Simulation summary

formula & system & method & remark & result \\
\hline
Re at the Σ11 (113)[1-10] symmetric tilt grain boundary in bcc Mo & one solute atom per 0.99 nm² & RPBE & only its sign in r2SCAN was checked against measurements & Rice-Wang ΔW$_{sep}$ per solute, no solute migration to a better surface site after cleavage (< 0 embrittling) 0.58 eV \\
H at the Σ11 (113)[1-10] symmetric tilt grain boundary in fcc Cu & one solute atom per 0.85 nm² & RPBE & only its sign in r2SCAN was checked against measurements & Rice-Wang ΔW$_{sep}$ per solute, no solute migration to a better surface site after cleavage (< 0 embrittling) -0.57 eV \\
H at the (11-22)[1-100] symmetric tilt grain boundary in hcp Ru & one solute atom per 0.95 nm² & RPBE & only its sign in r2SCAN was checked against measurements & effect of solute on work of separation, per solute atom, Rice-Wang (positive = cohesion-enhancing, negative = embrittling), ground-state solute site on either fracture surface -0.84 eV \\